Formula & Case & Theory & Remark & Harmonic wavenumber [cm-1] \\
\hline
bare Si(100), with buckled dimers (p(2×2)) & band of the rock of CH3 bonded to C (mixed with the rock of CH3 bonded to N; rock of CH2 bonded to C and N; the highest in wavenumber of 4 such; one mode per cell) at the reacting site after the step Hf(NEtMe)4 → Hf(NEtMe)3* + NEtMe*, 1.2 nm² cell & r²SCAN+rVV10 & the product may have lower forms & 1227 \\